Computed values

Formula	Symmetry	Method	Result
BaYCo2O5	P4/mmm	r²SCAN+U	D_calc 6.22 g/cm^3; density of states at the Fermi level 0.10 per eV per atom
Hf4ZrO10	R-3m	r2SCAN	D_calc 9.87 g/cm^3; energy relative to the most stable decomposition products 76 meV/atom; cohesive energy 7.68 eV per atom
Mo3Be2N4	P-3m1	PBE	D_calc 7.50 g/cm^3; energy relative to the most stable decomposition products 144 meV/atom; cohesive energy 5.76 eV per atom; density of states at the Fermi level 0.38 per eV per atom
Co3Re2Ta2	P6/mmm	r2SCAN	D_calc 15.70 g/cm^3; cohesive energy 6.54 eV per atom; density of states at the Fermi level 0.79 per eV per atom
Al5NiTb3	P-62m	r2SCAN	D_calc 6.16 g/cm^3; energy relative to the most stable decomposition products 6 meV/atom; density of states at the Fermi level 0.29 per eV per atom
InBa2S3Cl	Cmc2_1	r2SCAN	D_calc 3.92 g/cm^3; energy relative to the most stable decomposition products 60 meV/atom; cohesive energy 4.32 eV per atom
Pd6MoZr	P6_3/mmc	r2SCAN	D_calc 11.02 g/cm^3; energy relative to the most stable decomposition products 70 meV/atom; cohesive energy 4.90 eV per atom; density of states at the Fermi level 0.43 per eV per atom
NbK7SiSe8	P-4	r2SCAN	D_calc 2.98 g/cm^3; energy relative to the most stable decomposition products 78 meV/atom; cohesive energy 3.42 eV per atom